Calculated properties

According to ωB97M-V/SMD//B3LYP-D4, the aqueous cleavage of the Si-O bond of Si(OH)3-OH by F⁻ with NH4⁺ (explicit solvation by 3 extra waters, 1 molar etchant in preassociated form, associative channel) (remark: this method missed its lab check; the change with temperature is unreliable) has an effective activation Gibbs energy at 80 °C (maximum rise above the lowest preceding minimum, reactants included) of 60.6 kJ/mol and a log10(k_Eyring/s⁻¹) per bond at 80 °C with 1 mol/L pre-associated etchant of 3.9.
According to ωB97M-V/SMD//B3LYP-D4, F⁻ attack on a Ga(OH)2(H2O)-NHGa(OH)2(H2O) cluster representing GaN with Ga–N bond rupture in aqueous medium (microsolvated by 3 extra waters, 1 mol/L etchant, metal binds the entering ligand first) (remark: this method missed its lab check; the change with temperature is unreliable; the metal has fewer neighbors than in many solids, so may react far more easily than its film; the metal may hold too few waters; ωB97M-V's barriers on metals are below measured ones; forms with a further bridge, which can be much lower, were left out) has an effective activation Gibbs energy at 80 °C (maximum rise above the lowest preceding minimum, reactants included) of 53.3 kJ/mol and a log₁₀(k_TST/s⁻¹) per bond (80 °C, [etchant] = 1 M) of 5.0.
According to ωB97M-V/SMD//B3LYP-D4, the aqueous cleavage of the Al-O bond of [Al(OH)(H2O)4-OH2]²⁺ by water (model with 3 extra explicit waters, water-for-water substitution in pure water) (remark: this method missed its lab check; the change with temperature is unreliable; continuum solvation is poor at so high a charge; ωB97M-V's barriers on metals are below measured ones) has an effective activation Gibbs energy at 80 °C (maximum rise above the lowest preceding minimum, reactants included) of 30.8 kJ/mol, a log10 of the per-bond transition state theory rate in s⁻¹ at 80 °C in pure H2O of 8.3, an effective activation Gibbs energy at 160 °C (maximum rise above the lowest preceding minimum, reactants included) of 36.5 kJ/mol and a log10 of the per-bond transition state theory rate in s⁻¹ at 160 °C in pure H2O of 8.6.
According to ωB97M-V/SMD//B3LYP-D4, the aqueous cleavage of the Si-O bond of Si(OH)2-O in the ring Si(OH)2O(Si(OH)2O)3 (a cluster model of SiO2) by OH⁻ (3 added explicit waters, c(etchant) = 1 mol/L, along the associative path) (remark: this method missed its lab check; the change with temperature is unreliable) has an effective activation Gibbs energy at 80 °C (maximum rise above the lowest preceding minimum, reactants included) of 52.5 kJ/mol and a log₁₀(k_TST/s⁻¹) per bond (80 °C, [etchant] = 1 M) of 5.1.
According to ωB97M-V/SMD//B3LYP-D4, the aqueous cleavage of the Si-O bond of Si(CH3)2(OH)-OSiH3 (a cluster model of a low-k organosilicate) by OH⁻ (3 further explicit waters, etchant at 1 mol/L, associative path) (remark: this method missed its lab check; the change with temperature is unreliable) has an effective activation Gibbs energy at 80 °C (maximum rise above the lowest preceding minimum, reactants included) of 69.1 kJ/mol and a log₁₀(k_TST/s⁻¹) per bond (80 °C, [etchant] = 1 M) of 2.7.
According to ωB97M-V/SMD//B3LYP-D4, the attack of water on silicon (modeled by the SiH(SiH3)2-H cluster), aided by NH3(aq), with rupture of the Si–H bond (3 added explicit waters, c(etchant) = 1 mol/L, along the associative path) (remark: this method missed its lab check; the change with temperature is unreliable) has an effective activation Gibbs energy at 80 °C (maximum rise above the lowest preceding minimum, reactants included) of 104.2 kJ/mol and a log₁₀(k_TST/s⁻¹) per bond (80 °C, [etchant] = 1 M) of -2.5.
At the ωB97M-V/SMD//B3LYP-D4 level, the Si-Ge oxidation reaction of SiF3-GeH3 (a molecular model of SiGe) with aqueous peroxyacetic acid (3 additional explicit water molecules, 1 M etchant, stepwise oxidation) (remark: this method missed its lab check; the change with temperature is unreliable; ωB97M-V's barriers for Ge and SiGe are far above those from measured etch rates) shows an effective activation Gibbs energy at 80 °C (maximum rise above the lowest preceding minimum, reactants included) of 59.7 kJ/mol and a log₁₀(k_TST/s⁻¹) per bond (80 °C, [etchant] = 1 M) of 4.0.
According to ωB97M-V/SMD//B3LYP-D4, the aqueous cleavage of the Si-N bond of Si(NH2)3-NH2 (a cluster model of silicon nitride) by NH2O⁻ (3 further explicit waters, etchant at 1 mol/L, associative path) (remark: this method missed its lab check; the change with temperature is unreliable; ωB97M-V's Si-N barriers are far below those from measured etch rates) has an effective activation Gibbs energy at 80 °C (maximum rise above the lowest preceding minimum, reactants included) of 61.9 kJ/mol and a log₁₀(k_TST/s⁻¹) per bond (80 °C, [etchant] = 1 M) of 3.7.
According to ωB97M-V/SMD//B3LYP-D4, the aqueous cleavage of the Si-Cl bond of Si(SiH3)3-Cl (a cluster model of silicon after a halogen's etch) by water (3 further explicit waters, in pure water, associative path) (remark: this method missed its lab check; the change with temperature is unreliable) has an effective activation Gibbs energy at 80 °C (maximum rise above the lowest preceding minimum, reactants included) of 33.7 kJ/mol, a log10 of the per-bond transition state theory rate in s⁻¹ at 80 °C in pure H2O of 7.9, an effective activation Gibbs energy at 160 °C (maximum rise above the lowest preceding minimum, reactants included) of 46.5 kJ/mol and a log10 of the per-bond transition state theory rate in s⁻¹ at 160 °C in pure H2O of 7.3.
According to ωB97M-V/SMD//B3LYP-D4, the wet-etch step in which aqueous HF2⁻ and NH4⁺ together break the Ti-O bond of the TiO2 model Ti(OH)3-OTi(OH)3 (with 3 extra waters treated explicitly, 1 mol L⁻¹ preassembled etchant, metal first coordinates the incoming group) (remark: this method missed its lab check; the change with temperature is unreliable; the metal has fewer neighbors than in many solids, so may react far more easily than its film; the metal may hold too few waters; ωB97M-V's barriers on metals are below measured ones; forms with a further bridge, which can be much lower, were left out) has an effective activation Gibbs energy at 80 °C (maximum rise above the lowest preceding minimum, reactants included) of 53.9 kJ/mol and a log10(k_Eyring/s⁻¹) per bond at 80 °C with 1 mol/L pre-associated etchant of 4.9.
At the ωB97M-V/SMD//B3LYP-D4 level, the oxidation of the Ge–Ge bond in the germanium cluster model GeH2(GeH3)–GeH3 by peracetic acid in aqueous solution (3 additional explicit water molecules, 1 M etchant, single-step oxidation) (remark: this method missed its lab check; the change with temperature is unreliable; B3LYP-D4 and ωB97M-V disagree, so the saddle may be misplaced; probably too high, as this functional overestimates saddles with a long O-O bond; ωB97M-V's barriers for Ge and SiGe are far above those from measured etch rates) shows an effective activation Gibbs energy at 80 °C (maximum rise above the lowest preceding minimum, reactants included) of 166.5 kJ/mol and a log₁₀(k_TST/s⁻¹) per bond (80 °C, [etchant] = 1 M) of -11.8.
At the ωB97M-V/SMD//B3LYP-D4 level, Zn-O bond cleavage in Zn(OH)(H2O)2-OIn(OH)2(H2O) (a cluster model for In, Ga, Zn or Sn oxides such as IGZO or ITO) by OH⁻ in aqueous solution (with 3 extra water molecules treated explicitly, 1 mol L⁻¹ etchant, via hydrolysis) (remark: this method missed its lab check; the change with temperature is unreliable; the metal has fewer neighbors than in many solids, so may react far more easily than its film; the metal may hold too few waters; ωB97M-V's barriers on metals are below measured ones; forms with a further bridge, which can be much lower, were left out) shows an effective activation Gibbs energy at 80 °C (maximum rise above the lowest preceding minimum, reactants included) of 48.1 kJ/mol and a log₁₀(k_TST/s⁻¹) per bond (80 °C, [etchant] = 1 M) of 5.7.
According to ωB97M-V/SMD//B3LYP-D4, the aqueous cleavage of the Si-O bond of Si(OH)3-OAs(OH)2 (a cluster model of arsenic-doped oxide) by HF2⁻ (3 further explicit waters, etchant at 1 mol/L, associative path) (remark: this method missed its lab check; the change with temperature is unreliable) has an effective activation Gibbs energy at 80 °C (maximum rise above the lowest preceding minimum, reactants included) of 64.2 kJ/mol and a log₁₀(k_TST/s⁻¹) per bond (80 °C, [etchant] = 1 M) of 3.4.
At the ωB97M-V/SMD//B3LYP-D4 level, the aqueous cleavage of the In-O bond of In(OH)2(H2O)-OZn(OH)(H2O)2 (a cluster model of an oxide of In, Ga, Zn or Sn, such as IGZO or ITO) by acid hydrolysis with H3O⁺ (with 3 extra water molecules treated explicitly, 1 mol L⁻¹ etchant, via hydrolysis) (remark: this method missed its lab check; the change with temperature is unreliable; the metal has fewer neighbors than in many solids, so may react far more easily than its film; the metal may hold too few waters; ωB97M-V's barriers on metals are below measured ones; forms with a further bridge, which can be much lower, were left out) shows an effective activation Gibbs energy at 80 °C (maximum rise above the lowest preceding minimum, reactants included) of 50.1 kJ/mol, a log₁₀(k_TST/s⁻¹) per bond (80 °C, [etchant] = 1 M) of 5.5, an effective activation Gibbs energy at 160 °C (maximum rise above the lowest preceding minimum, reactants included) of 52.3 kJ/mol and a log₁₀(k_TST/s⁻¹) per bond (160 °C, [etchant] = 1 M) of 6.7.
At the ωB97M-V/SMD//B3LYP-D4 level, the aqueous oxidation of the Si-H bond of SiH(SiH3)2-H (a cluster model of silicon) by Cl2 (3 further explicit waters, etchant at 1 mol/L, one-step oxidation) (remark: this method missed its lab check; the change with temperature is unreliable) shows an effective activation Gibbs energy at 80 °C (maximum rise above the lowest preceding minimum, reactants included) of 62.0 kJ/mol and a log₁₀(k_TST/s⁻¹) per bond (80 °C, [etchant] = 1 M) of 3.7.
At the ωB97M-V/SMD//B3LYP-D4 level, GeH3–SiH3 + H2O (aqueous Ge–Si cleavage, SiGe cluster model) (in neat water with 3 additional explicit waters, direct route without adduct formation) (remark: this method missed its lab check; the change with temperature is unreliable; ωB97M-V's barriers for Ge and SiGe are far above those from measured etch rates) shows an effective activation Gibbs energy at 80 °C (maximum rise above the lowest preceding minimum, reactants included) of 202.9 kJ/mol, a log10 of the per-bond transition state theory rate in s⁻¹ at 80 °C in pure H2O of -17.1, an effective activation Gibbs energy at 160 °C (maximum rise above the lowest preceding minimum, reactants included) of 213.6 kJ/mol and a log10 of the per-bond transition state theory rate in s⁻¹ at 160 °C in pure H2O of -12.8.
According to ωB97M-V/SMD//B3LYP-D4, Sn(OH)3–OSn(OH)3 + H2O (aqueous Sn–O cleavage, SnO2 cluster model) (pure-water hydrolysis, 4 explicit water molecules added) (remark: this method missed its lab check; the change with temperature is unreliable; the metal has fewer neighbors than in many solids, so may react far more easily than its film; the metal may hold too few waters; ωB97M-V's barriers on metals are below measured ones; forms with a further bridge, which can be much lower, were left out) has an effective activation Gibbs energy at 80 °C (maximum rise above the lowest preceding minimum, reactants included) of 44.6 kJ/mol, a log10 of the per-bond transition state theory rate in s⁻¹ at 80 °C in pure H2O of 6.3, an effective activation Gibbs energy at 160 °C (maximum rise above the lowest preceding minimum, reactants included) of 45.8 kJ/mol and a log10 of the per-bond transition state theory rate in s⁻¹ at 160 °C in pure H2O of 7.4.
At the ωB97M-V/SMD//B3LYP-D4 level, the aqueous cleavage of the Ga-N bond of [Ga(OH)3-NH2]⁻ (a cluster model of GaN in an alkali) by H3PO4 (3 further explicit waters, etchant at 1 mol/L, a path on which the metal first binds the new group) (remark: this method missed its lab check; the change with temperature is unreliable; the metal has fewer neighbors than in many solids, so may react far more easily than its film; the metal may hold too few waters; ωB97M-V's barriers on metals are below measured ones) shows an effective activation Gibbs energy at 80 °C (maximum rise above the lowest preceding minimum, reactants included) of 33.8 kJ/mol, a log₁₀(k_TST/s⁻¹) per bond (80 °C, [etchant] = 1 M) of 7.9, an effective activation Gibbs energy at 160 °C (maximum rise above the lowest preceding minimum, reactants included) of 34.4 kJ/mol and a log₁₀(k_TST/s⁻¹) per bond (160 °C, [etchant] = 1 M) of 8.8.
At the ωB97M-V/SMD//B3LYP-D4 level, the wet-etch step in which aqueous HF2⁻ and NH4⁺ together break the Si-O bond of the SiO2 model Si(OH)3-OSi(OH)3 (explicit solvation by 3 extra waters, 1 molar etchant in preassociated form, associative channel) (remark: this method missed its lab check; the change with temperature is unreliable) shows an effective activation Gibbs energy at 80 °C (maximum rise above the lowest preceding minimum, reactants included) of 47.9 kJ/mol and a log10(k_Eyring/s⁻¹) per bond at 80 °C with 1 mol/L pre-associated etchant of 5.8.
According to ωB97M-V/SMD//B3LYP-D4, the HF-facilitated reaction of water with SiH3-F that breaks the Si–F bond in aqueous solution (3 added explicit waters, c(etchant) = 1 mol/L, along the associative path) (remark: this method missed its lab check; the change with temperature is unreliable) has an effective activation Gibbs energy at 80 °C (maximum rise above the lowest preceding minimum, reactants included) of 72.8 kJ/mol and a log₁₀(k_TST/s⁻¹) per bond (80 °C, [etchant] = 1 M) of 2.1.
According to ωB97M-V/SMD//B3LYP-D4, the aqueous cleavage of the Ge-Ge bond of Ge(GeH3)3-GeH3 (a cluster model of germanium) by HF2⁻ (3 further explicit waters, etchant at 1 mol/L, direct path with no adduct) (remark: this method missed its lab check; the change with temperature is unreliable; ωB97M-V's barriers for Ge and SiGe are far above those from measured etch rates) has an effective activation Gibbs energy at 80 °C (maximum rise above the lowest preceding minimum, reactants included) of 178.1 kJ/mol and a log₁₀(k_TST/s⁻¹) per bond (80 °C, [etchant] = 1 M) of -13.5.
At the ωB97M-V/SMD//B3LYP-D4 level, aqueous-phase scission of the silicon–oxygen bond in Si(OH)F2-OSiH3 (a molecular model for SiO2) by H2SO4 (explicit solvation by 3 extra waters, 1 molar etchant in preassociated form, associative channel) (remark: this method missed its lab check; the change with temperature is unreliable) shows an effective activation Gibbs energy at 80 °C (maximum rise above the lowest preceding minimum, reactants included) of 80.7 kJ/mol, a log10(k_Eyring/s⁻¹) per bond at 80 °C with 1 mol/L pre-associated etchant of 0.9, an effective activation Gibbs energy at 160 °C (maximum rise above the lowest preceding minimum, reactants included) of 96.8 kJ/mol and a log10(k_Eyring/s⁻¹) per bond at 160 °C with 1 mol/L pre-associated etchant of 1.3.
At the ωB97M-V/SMD//B3LYP-D4 level, cleavage of the Si–O bond of Si(CH3)(OH)2–OSiH3, a molecular model of a low-κ organosilicate dielectric, by HF together with HCl in water (explicit solvation by 3 extra waters, 1 molar etchant in preassociated form, associative channel) (remark: this method missed its lab check; the change with temperature is unreliable) shows an effective activation Gibbs energy at 80 °C (maximum rise above the lowest preceding minimum, reactants included) of 67.9 kJ/mol and a log10(k_Eyring/s⁻¹) per bond at 80 °C with 1 mol/L pre-associated etchant of 2.8.
At the ωB97M-V/SMD//B3LYP-D4 level, the aqueous cleavage of the Hf-N bond of Hf(NH2)3-NHHf(NH2)3 (a cluster model of a nitrogen-rich nitride of Hf) by HF with H3O⁺ (with 3 extra waters treated explicitly, 1 mol L⁻¹ preassembled etchant, metal first coordinates the incoming group) (remark: this method missed its lab check; the change with temperature is unreliable; the metal has fewer neighbors than in many solids, so may react far more easily than its film; the metal may hold too few waters; ωB97M-V's barriers on metals are below measured ones; forms with a further bridge, which can be much lower, were left out) shows an effective activation Gibbs energy at 80 °C (maximum rise above the lowest preceding minimum, reactants included) of 43.5 kJ/mol and a log10(k_Eyring/s⁻¹) per bond at 80 °C with 1 mol/L pre-associated etchant of 6.4.